DFT results

1. adsorbed Si2Cl6 on amorphous HfO2 at an OH coverage of 6.7 groups per nm², molecular adsorption, coverage 0.84 nm⁻²: r2SCAN+rVV10 (remark: not checked against measurements; one small patch, and a learned potential made the glass; at best metastable, as a reacted form is lower in r2SCAN+rVV10) adsorption energy (negative if bound) -1.76 eV
2. HCl adsorbed on bare Ni(100), coverage 1.04 per nm², intact: vdW-DF2 (remark: the same calculation in r2SCAN+rVV10 missed its lab check; at best metastable, as a reacted form is lower in r2SCAN+rVV10) adsorption energy (negative if bound) -0.19 eV
3. EtOH adsorbed on amorphous SiO2 with 4.1 Si-CH3 per nm², coverage 0.69 per nm², intact: rev-vdW-DF2//r2SCAN+rVV10 (remark: not checked against measurements; one small patch, and a learned potential made the glass) adsorption energy (negative if bound) -0.46 eV
4. Ru(EtCp)(dmpd) adsorbed on Ru(10-15) precovered with 11.8 H per nm², 1.69 nm² cell, dmpd: 2,4-dimethylpentadienyl: rev-vdW-DF2 (remark: this method missed its lab check on clean surfaces) adsorption energy E_ads (negative = bound) -2.80 eV, E_ads − E_ads(clean surface), positive if weaker 1.32 eV
5. XeF2 adsorbed on hydroxylated wurtzite ZnO(10-10), with 3.0 terminal OH, 3.0 bridging OH and 3.0 H2O per nm², molecular adsorption, coverage 0.75 nm⁻²: HSE06-D3//r2SCAN+rVV10 (remark: not checked against measurements; at best metastable, as a reacted form is lower in r2SCAN+rVV10) adsorption energy (negative if bound) -0.44 eV
6. CH3CCH on the (211) surface of rhodium: RPBE//rev-vdW-DF2 (remark: the same calculation in rev-vdW-DF2 missed its lab check) adsorption energy E_ads (negative = bound) -1.93 eV, formation energy (reference species: CH4(g), H2(g)) 3.03 eV
7. AlCl3 adsorbed on graphite(0001), molecular adsorption, coverage 0.77 nm⁻²: RPBE-D3//r2SCAN+rVV10 (remark: not checked against measurements; counts from the monomer, though the vapour can be largely dimers) adsorption energy (negative if bound) -0.52 eV
8. Al(Me-amd)(CH3)2 adsorbed on Al-terminated θ-CuAl2(001), Me-amd: N,N'-dimethylacetamidinate: optB88-vdW//rev-vdW-DF2 (remark: the same calculation in rev-vdW-DF2 missed its lab check; some starts fell apart, so it may be short-lived) adsorption energy E_ads (negative = bound) -1.91 eV, formation energy (reference phases: Al(s), CH4(g), NH3(g), H2(g)) 2.38 eV
9. CO2 on Al/Ni-terminated NiAl(110) with 4.3 preadsorbed CO per nm², simulation cell of 0.94 nm² in the surface plane: r2SCAN+rVV10//rev-vdW-DF2 (remark: the same calculation in rev-vdW-DF2 missed its lab check on clean surfaces) adsorption energy E_ads (negative = bound) -0.91 eV, E_ads − E_ads(clean surface), positive if weaker -0.03 eV
10. C2H4 adsorbed on the Al/Co-terminated CoAl(110) surface: RPBE//rev-vdW-DF2 (remark: the same calculation in rev-vdW-DF2 missed its lab check) adsorption energy E_ads (negative = bound) -0.61 eV, formation energy (reference species: CH4(g), H2(g)) 1.81 eV
11. CH2F2(ads) on surface-fluorinated α-phase Al2O3(0001) with 15.3 bridging F per 100 Å², molecular adsorption, coverage 0.73 nm⁻²: ωB97M-V//r2SCAN+rVV10 (remark: not checked against measurements) adsorption energy (negative if bound) -0.20 eV
12. Si3H8 adsorbed on Si-terminated CoSi2(111): RPBE//rev-vdW-DF2 (remark: the same calculation in rev-vdW-DF2 missed its lab check; an adsorbed state has a lower form, perhaps behind a barrier) adsorption energy E_ads (negative = bound) 0.28 eV, formation energy (reference species: SiH4(g), H2(g)) 0.49 eV
13. SiCl4 adsorbed on Si-terminated HfSi(210) (axes b < c < a): RPBE//rev-vdW-DF2 (remark: the same calculation in rev-vdW-DF2 missed its lab check) adsorption energy E_ads (negative = bound) 0.19 eV, E_form (ref. HCl(g), SiH4(g), H2(g)) -2.56 eV
14. cyclo[CH2CH2CH2CH2CH2CH2](ads) on Cu(111): RPBE//rev-vdW-DF2 (remark: the same calculation in rev-vdW-DF2 missed its lab check) adsorption energy E_ads (negative = bound) 0.37 eV, formation energy (reference species: CH4(g), H2(g)) 5.09 eV
15. SiMe4 adsorbed on bare C54-TiSi2(001), molecular adsorption, coverage 0.64 nm⁻²: optB88-vdW (remark: not checked against measurements; the thin slab distorts; the surface is metastable, as it has a lower form) adsorption energy (negative if bound) -0.73 eV
16. ClF3/AlN(0001) with NH2 and NH3 on the top-layer Al atoms in a 3:1 ratio, molecular adsorption, coverage 1.00 nm⁻²: HSE06-D3//r2SCAN+rVV10 (remark: not checked against measurements; the slab has an unscreened polarization field; at best metastable, as a reacted form is lower in r2SCAN+rVV10) adsorption energy (negative if bound) -0.64 eV
17. BHI2 on the (321) surface of molybdenum: optB88-vdW//rev-vdW-DF2 (remark: the same calculation in rev-vdW-DF2 missed its lab check; some starts fell apart, so it may be short-lived) adsorption energy E_ads (negative = bound) -1.42 eV, E_form (ref. HI(g), BH3(g), H2(g)) -2.68 eV
18. TaF5/RuAl(110), clean surface, molecular adsorption, coverage 1.00 nm⁻²: vdW-DF2 (remark: the same calculation in r2SCAN+rVV10 missed its lab check; counts from the monomer, though the vapour can be largely dimers) adsorption energy (negative if bound) -0.95 eV
19. Hf(OMe)4 adsorbed on hydroxylated monoclinic ZrO2(-111), with 4.5 bridging OH per nm², molecular adsorption, coverage 0.75 nm⁻²: ωB97M-V//r2SCAN+rVV10 (remark: not checked against measurements; counts from the monomer, though the vapour can be largely dimers; a bond of the surface opens) adsorption energy (negative if bound) -4.30 eV
20. Me2AlCl on bare GaSb(110), molecular adsorption, coverage 0.63 nm⁻²: rev-vdW-DF2//r2SCAN+rVV10 (remark: the same calculation in r2SCAN+rVV10 missed its lab check; counts from the monomer, though the vapour can be largely dimers) adsorption energy (negative if bound) -1.17 eV
21. SiCl4 adsorbate on a substrate-free MoSe2 monolayer, molecular adsorption, coverage 0.66 nm⁻²: RPBE-D3//r2SCAN+rVV10 (remark: not checked against measurements) adsorption energy (negative if bound) -0.44 eV
22. Zn(C2H5)F adsorbed on Ir(111): rev-vdW-DF2 (remark: this method missed its lab check; some starts fell apart, so it may be short-lived) adsorption energy E_ads (negative = bound) -1.33 eV, formation energy (reference phases: Zn(s), CH4(g), HF(g), H2(g)) 0.44 eV
23. Co(CH2CHCH2)(CO)3 on Co/Si-terminated CoSi(100) with 3.8 preadsorbed CO per nm², simulation cell of 1.56 nm² in the surface plane: RPBE//rev-vdW-DF2 (remark: the same calculation in rev-vdW-DF2 missed its lab check on clean surfaces) adsorption energy E_ads (negative = bound) 0.05 eV
24. TiCl4 on Ge(100)-(2×1) where every dimer carries one SH on one atom and one H on the other, the SH always on the same side of the row, molecular adsorption, coverage 0.78 nm⁻²: ωB97M-V//r2SCAN+rVV10 (remark: not checked against measurements) adsorption energy (negative if bound) -0.56 eV
25. EtSH adsorbed on Si(100)-(2×1), with one OH and one H on each dimer, and every OH on the same side of the row, coverage 0.85 per nm², intact: rev-vdW-DF2//r2SCAN+rVV10 (remark: not checked against measurements) adsorption energy (negative if bound) -0.55 eV
26. SiH2I2 adsorbed on a free monolayer of MoS2, with one top S in 16 missing, coverage 0.72 per nm², intact: ωB97M-V//r2SCAN+rVV10 (remark: not checked against measurements) adsorption energy (negative if bound) -0.66 eV
27. O3/Si0.5Ge0.5(100) adsorption system, clean p(2×2) substrate with buckled dimers, molecular adsorption, coverage 0.82 nm⁻²: r2SCAN+rVV10 (remark: this method missed its lab check; one random arrangement of the alloy; at best metastable, as a reacted form is lower in r2SCAN+rVV10) adsorption energy (negative if bound) -4.51 eV
28. CH3CHCH2 on Si-terminated h-MoSi2(10-11): r2SCAN+rVV10//rev-vdW-DF2 (remark: the same calculation in rev-vdW-DF2 missed its lab check) adsorption energy E_ads (negative = bound) -1.63 eV, formation energy (reference species: CH4(g), H2(g)) 1.54 eV
29. SiH2Cl2 adsorbed on Ni/Si-terminated NiSi(111): RPBE//rev-vdW-DF2 (remark: the same calculation in rev-vdW-DF2 missed its lab check) adsorption energy E_ads (negative = bound) 0.21 eV, E_form (ref. HCl(g), SiH4(g), H2(g)) -1.22 eV
30. CH3CH2CH3* on γ-TiAl(110) with Al termination: r2SCAN+rVV10//rev-vdW-DF2 (remark: the same calculation in rev-vdW-DF2 missed its lab check; the slab's lower magnetic state isn't used) adsorption energy E_ads (negative = bound) -0.26 eV, formation energy (reference species: CH4(g), H2(g)) 1.25 eV
31. surface-bound Al(N(CH3)2)(C2H5)2 on Al3Sc (111), Al/Sc-terminated: r2SCAN+rVV10//rev-vdW-DF2 (remark: the same calculation in rev-vdW-DF2 missed its lab check) adsorption energy E_ads (negative = bound) -1.97 eV, formation energy (reference phases: Al(s), CH4(g), NH3(g), H2(g)) 3.08 eV
32. cyclo[CH(SiH3)CHCHCHCH]/TaSi2(10-12) adsorption system (Si-terminated surface): r2SCAN+rVV10//rev-vdW-DF2 (remark: the same calculation in rev-vdW-DF2 missed its lab check; an adsorbed state has a lower form, perhaps behind a barrier; some starts fell apart, so it may be short-lived) adsorption energy E_ads (negative = bound) -1.33 eV, E_form (ref. SiH4(g), CH4(g), H2(g)) 5.43 eV